LaCo2NiCu2 (Cccm)
functional: r²SCAN
enthalpy of formation: -0.07 eV atom⁻¹

RbNbSe3 (Cmc21), -1% biaxial strain in the (001) plane
functional: r²SCAN
ΔE vs. the undeformed cell: 0.796 meV atom⁻¹
average in-plane normal stress (+ tensile, − compressive): -0.450 GPa

Re3Si4 (I4/mmm), at 4 GPa
functional: SG4
D(E) averaged from about 0.2 eV below to about 0.2 eV above EF: 0.383 states/eV per atom

half-Heusler TiIrAs (F-43m), +0.5% biaxial strain in the (001) plane
functional: PBEsol
ΔE vs. the undeformed cell: 0.535 meV atom⁻¹
average in-plane normal stress (+ tensile, − compressive): 1.063 GPa